{"compound": "pyrargyrite silver thioantimonite", "method": "r²SCAN", "bulk elastic modulus [GPa]": 30}
{"compound": "ScPd4Cu", "space_group": "Cmmm", "method": "r²SCAN", "minimum Pd–Cu interatomic distance [Å]": 2.68, "minimum Sc–Pd interatomic distance [Å]": 2.69}
{"compound": "monoclinic Mg8PtBi2", "space_group": "C2/m", "method": "HSE", "theoretical E_gap [eV]": 0.00}
{"compound": "orthorhombic Sr2MnAs2", "space_group": "Cmc21", "method": "r2SCAN+rVV10", "b-axis hole effective mass [mₑ]": 1.5, "m_h* (∥ c) [mₑ]": 1.8, "hole eff. mass (a direction) [mₑ]": 2.6}
{"compound": "hexagonal Sc2RuAl3", "space_group": "P63/mmc", "method": "r²SCAN", "N(E_F) [per eV per atom]": 0.63}
{"compound": "orthorhombic Ba5PtAu2O", "space_group": "Cmc21", "method": "r²SCAN", "remark": "metallic, and in good metals electrons carry most of the heat", "Pugh ratio (K/G)": 2.41, "compressional wave velocity [km s⁻¹]": 2.30, "transverse elastic wave velocity v_t [km s⁻¹]": 1.19, "mean sound velocity v_m [km s⁻¹]": 1.33, "Debye characteristic temperature [K]": 121, "minimal lattice thermal conductivity (k_min) [W/mK]": 0.24}
{"compound": "Cu3Fe4(PO4)6", "space_group": "P-1", "method": "r2SCAN+U", "shear elastic modulus [GPa]": 55.6, "E [GPa]": 144, "lateral contraction ratio ν": 0.30, "ρ [g cm⁻³]": 4.01, "bulk modulus −V(∂P/∂V) [GPa]": 114, "elastic anisotropy (universal index)": 0.86}
{"compound": "orthorhombic ScZr2Sn", "space_group": "Cmcm", "method": "r²SCAN", "ε_2^inter(0.5 eV)": 53, "ε_2^inter(0.75 eV)": 53, "ε_2^inter(1 eV)": 35, "ε_2^inter(1.25 eV)": 35, "ε_2^inter(1.5 eV)": 27, "ε_2^inter(2 eV)": 22}
{"compound": "Na2AgBi", "space_group": "Cmcm", "method": "r2SCAN+rVV10 shifted to the HSE06 gap", "theoretical absorption onset relative to the band gap [eV]": 0.32, "direct absorption onset at α = 10 μm⁻¹ [eV]": 1.44, "α_direct at λ = 589 nm [per μm]": 49, "photovoltaic efficiency limit of a 0.5 μm film from direct optical transitions [%]": 21.4}
{"compound": "Sc4FePd", "space_group": "C2/c", "method": "r²SCAN", "magnetic moment per atom [Bohr magnetons per atom]": 0.00}
{"compound": "tetragonal Sc4Sb2N", "space_group": "I4/mmm", "method": "r²SCAN", "ρ × λ (worst axis) [×10⁻¹⁶ Ω m²]": 24.7, "spin polarisation of the current [%]": 3}
{"compound": "ZrTiMoO6", "space_group": "Pc", "method": "r2SCAN+U", "elastic modulus c44 [GPa]": 103, "elastic modulus c55 [GPa]": 102, "elastic modulus c66 [GPa]": 208, "elastic modulus c15 [GPa]": -8.1, "elastic modulus c25 [GPa]": 2.2, "elastic modulus c35 [GPa]": -0.7}